[B2GP-PLYP-D3(BJ)//ωB97X-D3(BJ)] gas-phase dissociative ionization e⁻ + GeMe(OMe)3 → Ge(OMe)3 + CH3⁺ + 2 e⁻ (remark: not checked against measurements): Eth (thermochemical, 0 K) = 13.19 eV
[PBE0-D3(BJ)//ωB97X-D3(BJ)] dissociative electron capture by gaseous PbI2 to give PbI + I⁻ (remark: not checked against measurements): Eth (thermochemical, 0 K) = -0.61 eV
[optB88-vdW//rev-vdW-DF2] the reaction SiH2F* → SiH2* + F* on Si-terminated tetragonal MoSi2(112) (remark: the same calculation in rev-vdW-DF2 missed its lab check): activation energy from the adsorbed reactant = 0.74 eV
[PBE0-D3(BJ)//ωB97X-D3(BJ)] gas-phase dissociative ionization e⁻ + HfCpCl2 → HfCl2 + Cp⁺ + 2 e⁻ (remark: not checked against measurements): Eth (thermochemical, 0 K) = 12.93 eV
[HSE06-D3(BJ)//r²SCAN+rVV10] amorphous HfO2 with 6.7 OH/nm², (cyclopentadienyl)tris(dimethylamido)hafnium adsorbed on a full inhibitor layer of 3-hexyne (bound by hexyne + H* → C6H11*; 2.5 per nm²), less one molecule per cell,, 1.19 nm² cell (remark: not checked against measurements; one patch of a glass that a learned potential made): molecular adsorption energy (negative if bound) = -1.23 eV
[DLPNO-CCSD(T)/CBS//B3LYP-D4 plus ωB97M-V/SMD solvation] the aqueous cleavage of the Si-F bond of Si(OH)3-F by water (helped by HF), 3 further explicit waters, etchant at 1 mol/L, an alternative to the lowest path found, associative path (remark: this method missed its lab check): largest free energy barrier at 25 °C measured from the reactants or any preceding minimum = 94.8 kJ mol⁻¹
[harmonic transition-state theory on RPBE//rev-vdW-DF2] *CH3C(O)NC → *CH2C(O)NC + *H over Ru(10-15): log10 of the rate constant of the forward reaction in s⁻¹ at 200 °C = 7.4, log10 of the rate constant of the forward reaction in s⁻¹ at 300 °C = 8.2, log10 of the rate constant of the forward reaction in s⁻¹ at 400 °C = 8.9, 300 °C reverse rate constant per site at unit coverages, log10(k/s⁻¹) = 7.1
[DFT (PBEsol)] Si-substituted anatase TiO2 (1 Si on Ti sites per 8 formula units), (101) film at 0% biaxial strain, space group P-42m (remark: not checked against measurements): frequency of the lowest optical mode at Γ in the 24-atom cell without LO-TO splitting = 70 cm^-1, highest optical phonon frequency at q = 0 (24-atom cell, no non-analytical correction) = 827 cm^-1
[HISS] SiO2 on (001)-oriented Si, Si dangling bond (backed by three Si, a model of the Pb1 centre) near the interface, 0.6 Å into the Si from interface 2, total charge +1, reaction: Si-H → bare Si + H in a nearby bond (remark: one path at one site in one model; the same calculation in HSE06 missed its lab check): backward barrier = 0.82 eV
[HISS] wurtzite gallium nitride (P63mc, #186), Ir_i, net spin 0 μB at charge +3 and 1 μB at charge +2, in a metastable form at charge +2 (remark: one charge is never the lowest (negative U); this method missed its lab check): (3+/2+) triple donor level above the valence band = 2.02 eV, (3+/2+) triple donor level below the conduction band = 2.04 eV
[r2SCAN meta-GGA] amorphous InGaZnO4 (cooled at 270 K/ps), In atom (neighbours O at 2.06, 2.09, 2.11, 2.20 and 2.35 Å; nearest metal Ga at 2.92 Å; 2.33 Å from the defect) at an O vacancy (charge +1; the missing O was bonded to 2 In and 1 Ga; nearest metals Ga at 1.3 Å, In at 2.3 Å, In at 3.0 Å, Zn at 3.1 Å and Zn at 3.6 Å) (remark: not checked against measurements; a learned potential made the glass; it may ionize in a larger cell; this method's Ga and In couplings were 30 to 70% too small in two measured radicals; the isotropic part lacks core polarization; this form is never the stable one in HSE06): isotropic hyperfine constant A_iso of ¹¹⁵In = 363 MHz, A_min(¹¹⁵In) (hyperfine principal value of smallest magnitude) = 351 MHz, principal hyperfine parameter Aii of ¹¹⁵In (second largest in magnitude) = 352 MHz, principal hyperfine parameter Aii of ¹¹⁵In (largest in magnitude) = 388 MHz
[rev-vdW-DF2] *MoO2Cl → *MoO2 + *Cl over Mo(110) (remark: this method missed its lab check; the saddle is mainly another motion than the bond's breaking): activation energy from the adsorbed reactant = 0.22 eV
[ωB97M-V/C-PCM//B3LYP-D4 with no outer waters] formation of [Ru(C3H6NO3)(H2O)4]²⁺ and 2 H2O from [Ru(H2O)6]³⁺ and C3H6NO3⁻ in aqueous solution, ligand, in any protonation state: L-serinate (remark: the same calculation in ωB97M-V/SMD missed its lab check): log stability constant (log₁₀ K) at 25 °C = 40.7
[scalar-relativistic r²SCAN] technetium–platinum neutral-atom pair in isolation, lowest electronic state found, head-on collision, by centre-of-mass energy (remark: not checked against measurements): internuclear separation at closest approach for E = 300 eV = 0.961 Å, internuclear separation at closest approach for E = 1000 eV = 0.731 Å, internuclear separation at closest approach for E = 3000 eV = 0.536 Å
[ωB97X-D3(BJ)] gaseous Ir(SiH2Cl)(acac)Cl, acac: acetylacetonate: permanent dipole moment = 5.79 D
[r²SCAN+rVV10] tetragonal (P42/nmc) Hf0.5Zr0.5O2 with Al on 12.5% of the cation sites and compensating vacancies on 3.12% of the O sites, clamped to the polar phase's (111) plane at 0% biaxial strain, in its own lowest orientation, one quasi-random Hf14Zr14Al4O62 cell (remark: this method missed its lab check; the tetragonal cell is distorted, and is tetragonal only on average): mean static k value at fixed strain = 25.3, zero-frequency out-of-plane permittivity, strain-clamped, with the fourfold axis roughly 55° from the film normal = 22.4, smallest principal component of the clamped static dielectric tensor = 20.5, intermediate principal value of the clamped static dielectric tensor = 26.0, maximum principal static dielectric constant, strain-clamped = 29.4